Calculated properties

compound & system & method & remark & result \\
\hline
H-covered Ge(001)-2×1 & reaction SiH3CH3(g) + H* → SiH2CH3* + H2(g) (exchange with a surface group; the two bonds swap partners) at a surface Ge atom, 2.56 nm² cell & ωB97M-V//r2SCAN+rVV10 with a CCSD(T) cluster correction & not checked against measurements & activation barrier (from the adsorbed state) 2.65 eV; transition-state energy (relative to the separated reactants) 2.32 eV; reverse barrier (from the adsorbed products) 2.69 eV; overall barrier (largest rise from any state to a later one, desorption included) 2.65 eV \\
TeO$_{2}$ glass & reaction Te-O + H2O → Te-OH + H-O of one molecule with one Te-O bond, at the bond with the lowest TS energy found & PBE0-D3(BJ) on r2SCAN+rVV10 geometries & barely checked against measurements; a learned potential made the glass; probably about 0.2 eV too low, to judge by coupled cluster on molecules; the molecule may have easier ways to react; a higher saddle may lie on the way; includes the molecule's move from another atom, where it may react more easily & activation barrier (from the molecule's lowest state beside the bond) 0.67 eV \\
otherwise H-terminated Ge(001)-(2×1) & reaction SnH4(g) → SnH3* + H* (dissociative adsorption; SnH3 goes to the Sn atom and H to the Ge atom) at the two atoms of one dimer (bare Ge and bare Sn), 2.56 nm² slab cell & HSE06-D3(BJ)//r2SCAN+rVV10 & r2SCAN+rVV10 missed its lab check on barriers; the saddle covers only part of the step & activation barrier (from the adsorbed state) 0.24 eV; transition-state energy (relative to the separated reactants) -0.42 eV \\
α-cristobalite SiO2(101) with 4.9 single silanols per nm² & reaction O-Sb(OEt)2* + H2O → O-Sb(OH)(OEt)* + EtOH (co-reactant's ligand exchange; following O-H* + Sb(OEt)3 → O-Sb(OEt)2* + EtOH; the grafted Sb is bonded to one O of the surface), 1.63 nm² cell & r2SCAN+rVV10 & this method missed its lab check on barriers & activation barrier (from the adsorbed state) 0.92 eV; transition-state energy (relative to the separated reactants) 0.12 eV; reverse barrier (from the adsorbed products) 0.04 eV; overall barrier (largest rise from any state to a later one, desorption included) 1.05 eV \\